formula	symmetry	case	functional	remark	formation energy per atom [eV per atom]
CGaNbZr	P3m1, No. 156	P3m1 order with 33% unlike pairs	PBEsol	-	-0.7
Mo₆Ta₅W	Immm, No. 71	-	rev-vdW-DF2	doubtful: it includes the strain energy of another functional's geometry	-0.2
Au₂Cs₃I	P4/mmm, No. 123	-	HSE06	-	-0.7
Ag₃KS₂	R-3m, No. 166	-	PBEsol	-	-0.2
CdCo₂La₂Zn	P-3m1, No. 164	-	PBEsol	-	0.0
Hf₃Se₈Ti	R-3m, No. 166	-	r²SCAN+D3(BJ)	-	-1.5
AgIn₂NaS₄	I-42m, No. 121	-	HSE06	-	-0.7
AlInVZr	P4mm, No. 99	-	RPA@r²SCAN	-	-0.2
Zn2InSb2	Fmm2	-	rMS-RPBEl	doubtful: it includes the strain energy of another functional's geometry	0.1
AgFe₂In₃	P4/mmm, No. 123	-	r2SCAN	doubtful: it includes the strain energy of another functional's geometry	0.3
O₇Si₂V₂	Fd-3m, No. 227	-	rSCAN	-	-2.8
LiPS	P2₁/m, No. 11	-	LDA	-	-0.7
LiO₆Pb₂Ti	R3, No. 146	-	MS-B86bl	doubtful: it includes the strain energy of another functional's geometry	-1.5
In₄Pd₂Sc₃	P-6, No. 174	-	PET-OMAD-S (machine-learned potential)	-	-0.7
GeLiNaO₆Te	R3, No. 146	-	PBEsol	-	-1.7
VSn2PtSe8	P-3m1	-	rev-vdW-DF2	-	-0.4